trigonal Ga3InSe3S in P3m1, #156, biaxial ε∥ = +2.4%, (0001) plane / PBE+D3(BJ) / me* 0.08 m_e
trigonal MoWTe4 in P-3m1, #164, biaxial ε∥ = -0.8%, (0001) plane / rev-vdW-DF2 / me* 0.46 m_e
PbZnSSe in P3m1 / DFT (PBE) / me* 0.38 m_e
trigonal Hg2MgS3 in P3m1, #156 / DFT-LDA / me* 0.05 m_e
K3TeF in Pm-3m, -1.2% biaxial strain in the (001) plane / DFT (PBE) / me* 0.28 m_e
trigonal PtRb2C2 in P-3m1, #164 / DFT (PBE) / me* 0.30 m_e
Y2ScGaN4 in R-3m, -4.5% uniaxial strain along [1-100], other dimensions held / DFT (PBEsol) (remark: doubtful) / me* 0.27 m_e
rhombohedral BiLi2SbO6 in R3, #146, lattice fixed to that of Li2BiAsO6 / DFT (PBE) / me* 0.46 m_e
PbGe5C6 in P3m1, on the lattice of PbSi5C6 / DFT (PBEsol) / me* 0.40 m_e
hexagonal boron nitride / vdW-DF / me* 0.54 m_e
HfCl4 in P2/c / GLLB-SC / me* 2.49 m_e
monoclinic TiSi2O6 in C2, #5, under uniaxial strain of +2% in the [010] direction / r2SCAN meta-GGA (remark: doubtful) / me* 5.52 m_e
trigonal AlGa5N6 in P3m1, #156, +1% axial strain along [11-20] at fixed cross-section / DFT (PBEsol) / me* 0.19 m_e
trigonal GeZnO2 in P3m1, #156, lattice fixed to that of CdZnO2 / DFT (PBE) (remark: doubtful) / me* 0.70 m_e
tetragonal MoBaS4 in I4_1/a, #88, under uniaxial strain of -1% in the [001] direction / TPSS / me* 1.22 m_e
rhombohedral bismuth iron oxide in R3c, #161, biaxial ε∥ = +2.25%, (0001) plane / r2SCAN meta-GGA (remark: doubtful) / me* 3.94 m_e
hexagonal AlB3N2P2 in P-6m2, #187 / rev-vdW-DF2 / me* 0.33 m_e
monoclinic zirconium chloride in P2/c, #13, under an applied pressure of 6 GPa / DFT-LDA / me* 1.19 m_e
hexagonal MoWS2Se2 in P-6m2, #187 / r2SCAN+D3(BJ)-ATM / me* 0.41 m_e
half-Heusler CoZrAs / TASK / me* 2.01 m_e
cubic rubidium trifluorocadmate, +0.75% [001]/[110] shear strain / PBE+SOC / me* 0.43 m_e
trigonal YAlO3 in P3m1, #156 / MS2 / me* 0.38 m_e
cubic SbNa3 in Fm-3m / SCAN / me* 0.10 m_e
TiSiC2 in P3m1, -1.6% uniaxial strain along [11-20] / DFT (PBEsol) (remark: doubtful) / me* 1.02 m_e